First-principles data

[r2SCAN+U] Co2FeSnO6 [R3], at 300 K: phonon frequency below which 50% of the heat is carried = 73 cm^-1, phonon frequency below which 90% of the heat is carried = 160 cm^-1
[r2SCAN] SmBi2O4Br [P4/mmm], at 300 K: phonon frequency below which 50% of the heat is carried = 54 cm^-1, phonon frequency below which 90% of the heat is carried = 263 cm^-1
[r2SCAN+rVV10] BaYAgSe3 [Cmcm], at 300 K: phonon frequency below which 50% of the heat is carried = 37 cm^-1, phonon frequency below which 90% of the heat is carried = 106 cm^-1
[r2SCAN] CuGaSeS [I2_12_12_1], at 300 K: phonon frequency below which 50% of the heat is carried = 35 cm^-1, phonon frequency below which 90% of the heat is carried = 63 cm^-1
[r2SCAN] Y3ScO6 [Ia-3], at 300 K: phonon frequency below which 50% of the heat is carried = 64 cm^-1, phonon frequency below which 90% of the heat is carried = 145 cm^-1
[r2SCAN] MgInGaF6 [P312], at 300 K: phonon frequency below which 50% of the heat is carried = 107 cm^-1, phonon frequency below which 90% of the heat is carried = 291 cm^-1
[r2SCAN+rVV10] Ba3TiS5 [I4/mcm], at 300 K: phonon frequency below which 50% of the heat is carried = 40 cm^-1, phonon frequency below which 90% of the heat is carried = 164 cm^-1
[r2SCAN] K2Mg(SeO3)2 [R-3m], at 300 K: phonon frequency below which 50% of the heat is carried = 76 cm^-1, phonon frequency below which 90% of the heat is carried = 299 cm^-1
[r2SCAN+rVV10] h-BN, at 300 K: phonon frequency below which 50% of the heat is carried = 289 cm^-1, phonon frequency below which 90% of the heat is carried = 726 cm^-1
[r2SCAN+U] BiMnO(AsO4) [P-1], at 300 K: phonon frequency below which 50% of the heat is carried = 38 cm^-1, phonon frequency below which 90% of the heat is carried = 143 cm^-1
[r2SCAN] Cu3NbSe3S [R3m], at 300 K: phonon frequency below which 50% of the heat is carried = 42 cm^-1, phonon frequency below which 90% of the heat is carried = 68 cm^-1
[r2SCAN] monoclinic Ga2S3 [Cc], at 300 K: phonon frequency below which 50% of the heat is carried = 48 cm^-1, phonon frequency below which 90% of the heat is carried = 94 cm^-1
[r2SCAN] SrZrO3 [Pnma], at 300 K: phonon frequency below which 50% of the heat is carried = 72 cm^-1, phonon frequency below which 90% of the heat is carried = 290 cm^-1
[r2SCAN] Ba4PdO6 [R-3c], at 300 K: phonon frequency below which 50% of the heat is carried = 46 cm^-1, phonon frequency below which 90% of the heat is carried = 168 cm^-1
[r2SCAN+U] ScCrTeO6 [P-31c], at 600 K: phonon frequency below which 50% of the heat is carried = 83 cm^-1, phonon frequency below which 90% of the heat is carried = 238 cm^-1
[r2SCAN+rVV10] Cu2BeSiTe4 [I-42m], at 300 K: phonon frequency below which 50% of the heat is carried = 39 cm^-1, phonon frequency below which 90% of the heat is carried = 81 cm^-1